Calculated properties

| Formula | Space group | System | Method | Dual-sign Seebeck coefficient at 600 K [μV/K] |
|---|---|---|---|---|
| LiBaYCd3Sb4 | P21/m, No. 11 | temperature: 600, bands: hse06, doping: 19 | Boltzmann transport in two models of scattering (r2SCAN's bands fitted to HSE06's, with spin-orbit coupling) | 0.0 |
| tetragonal WSi2 | - | - | Boltzmann transport in two models of scattering (r2SCAN's bands fitted to HSE06's, with spin-orbit coupling) | 9 |
| ScInSe2 | R-3m, No. 166 | temperature: 600, bands: hse06, doping: 21 | Boltzmann transport in two models of scattering (r2SCAN's bands fitted to HSE06's, with spin-orbit coupling) | -48 |
| TiS2 | Cmce, No. 64 | temperature: 600, bands: hse06, doping: 21 | Boltzmann transport in two models of scattering (r2SCAN's bands fitted to HSE06's, with spin-orbit coupling) | 0.0 |
| α-MoSi2 | - | - | Boltzmann transport in two models of scattering (r2SCAN's bands fitted to HSE06's, with spin-orbit coupling) | 20 |